Simulation summary

InN [P63mc], wurtzite structure, in shear on (0001) along [1-100], other stresses relaxed by DFT (r2SCAN) -> minimum In–N distance at maximum stress among atoms that are neighbors in the unstrained crystal 2.13 Å, largest separation of initially neighbouring indium and nitrogen atoms at the highest stress reached 2.25 Å